formula, space group, system, method, result
CaRh2TlPb, No. 107, under 5 GPa, r2SCAN, lattice constant a 4.284 Å; lattice constant c 11.75 Å; density 10.13 g/cm³; mean distance to the nearest neighbour 2.752 Å; mean distance from the Pb site to its 4 nearest neighbours 2.608 Å
ordered YAs0.75Sb0.25, No. 65, -, r2SCAN, lattice constant a 8.392 Å; lattice constant b 11.85 Å; lattice constant c 4.180 Å; density 5.610 g/cm³; mean distance to the nearest neighbour 2.930 Å